Simulation summary

Within PBE0, CaCdF4 in Cmmm is found to have a theoretical smallest direct gap of 7.445 eV.
Within AM05, trigonal Al6CoRu3 in P3m1, trigonal is found to have a formation energy of -0.4 eV per atom.
Within GGA-PBEsol, orthorhombic LiO4Cl in Cmcm, orthorhombic is found to have a mean electron effective mass of 0.82 electron masses.
Y4V16B3C in P-6m2 was studied in GGA-PBE, where its net magnetic moment equals 0.0 μB per atom.
MgRuO3 in R-3 was studied in MACE-MPA-0 (machine-learned potential), where its volume equals 11 Å³ per atom.
Within GGA-PBE, tetragonal Hf2BaSrO6 in P4/mmm, tetragonal (+0.8% biaxial strain in the (110) plane) is found to have a strain normal to the (110) plane of -0.522 %.
tetragonal Al2FeMn in P4/mmm, tetragonal was studied in GGA-PBE, where its lattice constant a equals 4.062 Å, its lattice constant c equals 3.019 Å, its density equals 5.490 g/cm³ and its mean distance to the nearest neighbour equals 2.531 Å.
Within GGA-PBE, tetragonal ordered Sn0.5Si0.5O2 in P-421m, tetragonal (+0.75% biaxial strain in the (001) plane) is found to have a strain normal to the (001) plane of -0.409 %.
hexagonal MnScSi in P-62m, hexagonal (spins alternating (0001) planes) was studied in GGA-PBEsol, where its volume equals 15 Å³ per atom.
Within r2SCAN meta-GGA, Pd4GeSi in Pmmn (remark: doubtful: it includes the strain energy of another functional's geometry) is found to have a formation energy of -0.4 eV per atom.
A two-dimensional (2D) nanosheet of TaSe2 was studied in r2SCAN meta-GGA, where its density of states within about 0.2 eV of the Fermi level equals 0.567 states/eV per atom.
Within GGA-PBE, tetragonal ZrSeN2S in I-4m2, tetragonal is found to have a formation energy of -0.1 eV per atom.
Within r²SCAN+rVV10, trigonal WHfSe2Te2 in P3m1, trigonal is found to have a density of states within about 0.2 eV of the Fermi level of 0.259 states/eV per atom.
Within GGA-PBE, a two-dimensional (2D) nanosheet of BiSb3Se3Te3 (-1.2% biaxial strain in its plane) (remark: doubtful) is found to have an electron affinity of 4.1 eV.
Within PBE+U, triclinic NiCu2I6O18 in P-1, triclinic is found to have a net magnetic moment of 0.1 μB per atom.
trigonal Al2GaSb2As in P3m1, trigonal (+3% biaxial strain in the (10-10) plane) was studied in PET-OMAD-S (machine-learned potential), where its energy relative to the unstrained cell equals 15.29 meV/atom and its mean in-plane stress, positive in tension equals 2.975 GPa.
Within r2SCAN meta-GGA, hexagonal WHfN2 in P-6m2, hexagonal (-2.4% biaxial strain in the (0001) plane) is found to have a volume of 10 Å³ per atom.
Within DFT-LDA, orthorhombic Ga3InP2As2 in Amm2, orthorhombic is found to have a hole mass (harmonic mean over directions) of 0.120 m_e.
L12 Cu3Fe was studied in MACE-MPA-0 (machine-learned potential) (remark: not the ground state), where its volume equals 12 Å³ per atom.
Within MACE-MPA-0 (machine-learned potential), stannite Cu2ZnSiS4 in I-42m is found to have a bulk modulus of 78 GPa.
Within GW (G₀W₀@PBE), chair graphane (CH) (+4.5% shear strain between [11-20] and [1-100]) is found to have a theoretical smallest direct gap of 5.513 eV.
Within GGA-PBEsol, orthorhombic Ta2O5 in Pbam, orthorhombic is found to have a lattice constant a of 5.703 Å, a lattice constant b of 11.96 Å, a lattice constant c of 3.572 Å, a density of 6.022 g/cm³, a mean distance to the nearest neighbour of 1.864 Å and a shortest distance from O to its first shell of neighbours of 1.821 Å. In experiments on Ta2O5 (α, tetragonal), the density is 8.53 g/cm³ (X-ray).
Within GGA-PBEsol, cubic ScGe2TaO6 in Fm-3m, cubic (at 1.5 GPa) is found to have a volume of 13 Å³ per atom.
hexagonal Nb2PbBa3O9 in P63/mmc, hexagonal (+1% biaxial strain in the (0001) plane) was studied in HSE06@PBE, where its theoretical band gap equals 3.9 eV.
B2 PdAl in Pm-3m (+0.5% biaxial strain in the (110) plane) was studied in MACE-MPA-0 (machine-learned potential), where its volume equals 14 Å³ per atom.
Within rigid-ion Morse (force field), cubic Zr2CaBaO6 in Fm-3m, cubic (remark: without LO-TO splitting) is found to have a highest zone-center phonon frequency of 977 cm⁻¹.
Within MACE-MPA-0 (machine-learned potential), monoclinic Ti2ZrPb3O9 in Pm, monoclinic is found to have a shear modulus (Hill average) of 31.86 GPa, a Young's modulus (Hill average) of 82.34 GPa, a Poisson's ratio (Hill average) of 0.292, a longitudinal speed of sound in a polycrystal of 3.902 km/s, a transverse speed of sound in a polycrystal of 2.114 km/s and an elastic Debye temperature of 286.1 K.
Within GGA-PBE, rhombohedral PdPtK4 in R-3m, rhombohedral is found to have a theoretical band gap of 0.9 eV.
Within MACE-MPA-0 (machine-learned potential), Ba2HgB2O6 in R-3m is found to have a volume of 15 Å³ per atom.
orthorhombic Ge2Si5C in Pmm2, orthorhombic was studied in r2SCAN meta-GGA, where its density of states within about 0.2 eV of the Fermi level equals 0.031 states/eV per atom.
trigonal AlInPSb in P3m1, trigonal (-3% biaxial strain in the (11-20) plane) was studied in PET-MAD-S 1.6 (machine-learned potential), where its volume equals 26 Å³ per atom.
TlNiTi3O8 in Cm was studied in r2SCAN meta-GGA, where its largest spin moment on one atom equals 1.610 μB.